Simulation summary

r2SCAN+U run on KCo2F6 (F-43m) finished: formation energy ΔE_cp relative to the most competing phases = 29 meV atom⁻¹
r2SCAN run on ordered In0.75Ga0.25S (P-6m2, no. 187) finished: formation energy ΔE_cp relative to the most competing phases = 21 meV atom⁻¹
r2SCAN+U run on Sr4Fe4O11 (strontium iron oxide) (P4/mmm, no. 123) finished: formation energy ΔE_cp relative to the most competing phases = 17 meV atom⁻¹
r2SCAN run on KFeP (potassium iron phosphide) (P4/nmm, no. 129) finished: formation energy ΔE_cp relative to the most competing phases = -34 meV atom⁻¹
r2SCAN run on GeRuO4 (I41md, no. 109) finished: formation energy ΔE_cp relative to the most competing phases = 5 meV atom⁻¹
rev-vdW-DF2 run on NaNbOBr4 (C2) finished: formation energy ΔE_cp relative to the most competing phases = 22 meV atom⁻¹
r2SCAN run on Cu2O(SO4) (Fddd, no. 70) finished: formation energy ΔE_cp relative to the most competing phases = 39 meV atom⁻¹
r2SCAN+D4 run on SbAsClF7 (P-1, no. 2) finished: formation energy ΔE_cp relative to the most competing phases = 19 meV atom⁻¹
r2SCAN run on Mn11Fe8CoB19 (P1) finished: formation energy ΔE_cp relative to the most competing phases = 37 meV atom⁻¹, DOS(E_F) = 0.39 per eV per atom
PBE run on Sb (Pm-3m) finished: formation energy ΔE_cp relative to the most competing phases = 52 meV atom⁻¹
r2SCAN+rVV10 run on RbVHSe (P4/mmm, no. 123) finished: formation energy ΔE_cp relative to the most competing phases = 89 meV atom⁻¹
r2SCAN+rVV10 run on Cs2Ag2SnTe4 (cesium silver tin telluride) (Ibam, no. 72) finished: formation energy ΔE_cp relative to the most competing phases = -7 meV atom⁻¹